Calculated properties

Calculations on the (110) face of IrNiSi (F-43m) (15.4 Å thick film) with BLYP yield a work function of 4.71 eV.
With WC, we obtain for the (100) surface of RhAl8 (I4/mmm) (4.2 Å film) a work function of 4.01 eV.
With PBEsol, we obtain for ruthenium incorporated on the aluminum sublattice ($\mathrm{Ru_{Al}}$) in 2H delafossite copper(I) aluminate (with 5.56% ruthenium) a net spin moment of the cell of 1 μB and a largest spin moment on one atom of 0.621 μB.
With PBEsol, we obtain for CN$_{3}$Nb$_{3}$W(11$\bar{2}$0) surface (P3m1, #156) (5.9 Å thick film) a work function of 4.20 eV.
Calculations on a neutral vacancy on the palladium sublattice ($\mathrm{V_{Pd}}$) (site 2 of 3) in Pd$_5$Ag (P4/mmm) (calculated in a cell of 54 atoms) with r²SCAN yield a mean outward shift of the defect site's first shell of neighbours of -0.037 Å and a largest shift of a host atom of 0.061 Å.
Calculations on the (110) face of CaYIr (F-43m) (7.1 Å thick film) with r²SCAN+D3(BJ)-ATM+SOC yield an ionization potential of 3.09 eV.
With SevenNet-0 (machine-learned potential), we obtain for neutral antisite germanium on the ruthenium sublattice ($\mathrm{Ge_{Ru}}$) (site 3 of 3) in Sc$_6$Ru$_5$Ge (Immm) (24-site supercell, all Δμ = 0 relative to the elemental phases) a formation energy of -0.53 eV.
With rev-vdW-DF2, we obtain for the (010) face of ZrPdSn (Pnma) (4.5 Å thick film) (remark: doubtful: it includes the strain energy of another functional's geometry) a surface energy of 1.19 J/m2.
With HSE12s, we obtain for the neutral iron self-interstitial ($\mathrm{Fe_{i}}$) in Ti$_3$Fe (Cmcm) (calculated in a cell of 24 atoms) a density of states within about 0.4 eV of the Fermi level of 0.714 states/eV per atom.
Calculations on the neutral niobium self-interstitial ($\mathrm{Nb_{i}}$) in YNb$_2$Ru$_3$ (P4/mmm) (24-site supercell, all Δμ = 0 relative to the elemental phases) with MS-B86bl (remark: doubtful: it includes the strain energy of another functional's geometry) yield a formation energy of 5.53 eV.
With r²SCAN, we obtain for a neutral Zr vacancy in ZrRuPdGa (I-4m2) (32-atom cell, from the pure elements) a formation energy of 3.36 eV.
Calculations on a neutral Sb-on-Sc antisite (site 1 of 2) in a sheet of Sc2Bi2Sb2Te9 (30-atom cell) with HSEsol (remark: doubtful) yield an ionization potential of 5.60 eV.
With r²SCAN, we obtain for the (11-20) face of HgZnS$_2$ (R3m) (4.0 Å thick film) an ionization potential of 6.12 eV.
With r²SCAN+rVV10, we obtain for the (100) surface of Cs2CuMnCl6 (I4/mmm) (10.8 Å film) an electron affinity of 5.75 eV.
With rev-vdW-DF2, we obtain for cadmium incorporated on the platinum sublattice ($\mathrm{Cd_{Pt}}$) in 1T-platinum disulphide (1 in every 9 substituted) a theoretical widest gap near the Fermi level of 0.282 eV and a theoretical gap between filled and empty levels of 0.000 eV. As measured, undoped PtS2 (P-3m1) has a band gap of 0.95 eV.
With r²SCAN, we obtain for Ni3Ti-type TiPd$_3$ a lattice constant a of 5.506 Å, a lattice constant c of 8.991 Å, a density of 10.33 g/cm³, a mean distance to the nearest neighbour of 2.751 Å and a mean distance from Ti to its 12 nearest neighbours of 2.753 Å. Measurements on it find a = 5.49, c = 8.98 Å (DO24).
Calculations on the (11-20) face of Pt$_2$NiCu$_5$ (R3m) (3.9 Å thick film) with PBEsol yield a surface energy of 2.12 J/m2.
Calculations on the (010) face of TaSn$_2$ (Fddd) (9.8 Å thick film) with HSE06 yield a work function of 3.96 eV.
Calculations on Pt4In (C2/c) with r²SCAN yield a lattice constant a of 6.965 Å, a lattice constant b of 14.01 Å and a lattice constant c of 4.178 Å.
With PET-OMat-S (machine-learned potential), we obtain for hafnium incorporated on the titanium sublattice ($\mathrm{Hf_{Ti}}$) in Ti$_8$Co$_2$PdSb$_4$ (C2) (1 in every 16 substituted) a substitution energy of 0.15 eV.
With PBEsol, we obtain for Sc$_4$SnBi (Imma) a formation energy of -0.63 eV/atom.
Calculations on monoclinic Mg2Hg6SeSTe6 (Pm, no. 6) with PBEsol yield a volume of 32.0 Å³/atom.
With r²SCAN, we obtain for B substituting for C (site 3 of 3) in TaNbW2C3 (R3m) (1 in 12) a density of states within about 0.4 eV of the Fermi level of 0.409 states/eV per atom.
Calculations on the (100) surface of Fe5B2 (Cmmm) (7.2 Å film) with SevenNet-0 (machine-learned potential) yield a surface energy of 2.33 J/m2.
Calculations on Sc$_4$TiIr$_5$ (P4/mmm) with SCAN+rVV10 (remark: doubtful) yield a density of states within about 0.2 eV of the Fermi level of 0.395 states/eV per atom.
Calculations on carbon incorporated on the germanium sublattice ($\mathrm{C_{Ge}}$) (site 4 of 4) in SnGe$_2$Te$_3$ (Cm) (1 in every 12 substituted) with DD-RSH-CAM yield a theoretical widest gap near the Fermi level of 0.225 eV and a theoretical gap between filled and empty levels of 0.225 eV.
With PBEsol, we obtain for the (010) surface of Ga2Ti2O7 (P21/c) (14.7 Å film) an ionization potential of 7.21 eV.
Calculations on the (101) face of Y$_2$SiSe (I4$_1$/amd) (10.3 Å thick film) with PBEsol yield a theoretical band gap of 0.00 eV.
With r²SCAN, we obtain for YHOS (P2$_1$/m) a mean distance from Y to its 3 nearest neighbours of 2.351 Å.
Calculations on Fe$_2$Al (P-3m1) with PBEsol yield an elastic constant C12 of 120.9 GPa, an elastic constant C13 of 72.30 GPa, an elastic constant C33 of 350.5 GPa, an elastic constant C44 of 79.58 GPa, a largest spin moment on one atom of 2.103 μB and a magnetocrystalline anisotropy (positive for an easy axis) of -0.062 meV/atom.
With HSE06, we obtain for the (100) face of CoTi$_2$S$_4$ (C2/m) (11.0 Å thick film) (remark: doubtful) a work function of 2.85 eV.
With MS0, we obtain for a neutral Mo vacancy (next to 4 S and 2 Te) in Mo3ReS7Te (Pm) (24-atom cell) a density of states within about 0.4 eV of the Fermi level of 0.508 states/eV per atom, a spin polarisation near the Fermi level of 1.73 %, a net spin moment of the cell of 0.254 μB and a largest spin moment on one atom of 0.105 μB.